DFT results

At the PET-OMAD-S (machine-learned potential) level, TiTaW [Imma, No. 74] shows a volume of 17 Å³/atom.
According to PBE+D3(BJ), a sheet of tungsten disulfide (double layer, interlayer rotation 180°, S–S eclipsed across the interface) has a calculated smallest direct gap of 1.937 eV.
According to GGA-PBEsol, ordered Mg₀.₅Zn₀.₅SnO₃ [Pm, No. 6] (2:2 superlattice) (remark: doubtful) has a hole mass (harmonic mean over directions) of 0.677 m_e.
According to AM05, Ta₂HfNbV₂C₄ [Pc, No. 7] (2:2 superlattice) has a density of states within about 0.4 eV of the Fermi level of 0.332 states/eV per atom.
At the HSE03 level, a sheet of BiSbSeTe₂ (2L, θ = 180°, Te atop Se) shows a calculated band gap of 0.8 eV.
At the DFT-LDA level, PdBrCl [R3m, No. 160] (1:1 superlattice) (remark: doubtful) shows a density of states within about 0.4 eV of the Fermi level of 1.288 states/eV per atom.
According to GGA-PBE, YBiSc₂O₆ [P6̄m2, No. 187] (2:2 superlattice) has a formation energy of -2.9 eV/atom.
According to GGA-PBEsol, InGaAlAs₃ [Pc, No. 7] (2:2 superlattice) has an electron effective mass of 0.03 m_e.
At the r²SCAN level, Zn4TeSSe2 [P3m1] (3 + 3 superlattice) shows an electron effective mass of 0.15 m_e.
At the LDA (VWN) level, a sheet of tantalum disulfide shows a density of states within about 0.2 eV of the Fermi level of 0.506 states/eV per atom.
At the r²SCAN level, FeCo₂Ni [P4/mmm, No. 123] shows a density of states within about 0.4 eV of the Fermi level of 0.690 states/eV per atom, a spin polarisation near the Fermi level of -65.95 % and a largest spin moment on one atom of 3.070 μB.
At the TPSS level, ordered Cd₀.₂₅Mg₀.₇₅Se₀.₅S₀.₅ [Cm, No. 8] (1:1 superlattice) shows a hole mass (harmonic mean over directions) of 0.596 m_e.